First-principles data

Within RPBE on rescaled rev-vdW-DF2 geometries, Si/Ti-terminated TiSi(210) with one outermost Si atom replaced by Br (unit-cell axes b < c < a, Br not retained on the lattice site) (remark: the same calculation in rev-vdW-DF2 missed its lab check on pure metals) is found to have a substitution energy of Br for Si (Br referenced to gas-phase HBr minus ½ H2, Si to solid Si) of -0.12 eV and a seg. energy (ref. like site at depth 5.0 Å, negative favors this site) of -3.74 eV.